{"formula": "Mo(001) surface", "case": "7.8 Å thick film", "xc": "DFT-LDA", "density of states within about 0.2 eV of the Fermi energy [states/eV per atom]": 1.381}
{"formula": "ordered InSe0.5S0.5", "sg": "P63mc, No. 186", "xc": "PBE+D3(BJ)", "hole effective mass (harmonic mean over directions) [m_0]": 0.202, "Voigt–Reuss–Hill shear modulus [GPa]": 14.82, "E_VRH [GPa]": 37.84, "C11 [GPa]": 67.60, "C12 [GPa]": 22.14}
{"formula": "δ′-NTi2", "case": "C_{N} defect, doped with 10% carbon", "xc": "GGA-PBEsol", "unit-cell edge length a [Å]": 4.115, "cell parameter along the c axis [Å]": 8.789, "mean distance between the dopant and its 6 nearest neighbours [Å]": 2.069, "ΔV/V (per-atom volumes) [%]": 0.604}
{"formula": "MnP2Se6Sn", "case": "isolated sheet", "xc": "DFT-LDA", "E_vac − E_CBM [eV]": 4.51}
{"formula": "zinc-blende BN", "xc": "DFT-LDA", "calculated band gap [eV]": 4.43, "measured": "band gap = 6.0 eV (cubic, uncertainty 0.5 eV, X-ray emission spectra)"}
{"formula": "CdIn2S3Se", "sg": "P1, No. 1", "xc": "HSE06 hybrid DFT", "calculated band gap [eV]": 2.33}
{"formula": "LiNbO3", "sg": "C2/c", "xc": "r2SCAN meta-GGA", "formation enthalpy [eV per atom]": -2.74, "measured": "LiNbO3 (hexagonal, R3c): formation enthalpy = -1365.2 kJ/mol (298 K)"}
{"formula": "ordered Hf0.25Zr0.75O2", "sg": "Amm2, No. 38", "case": "neutral Li_{i} defect, 24-atom cell, μ_i = μ_i(pure element)", "xc": "SevenNet-0 (machine-learned potential)", "formation energy [eV]": 1.03}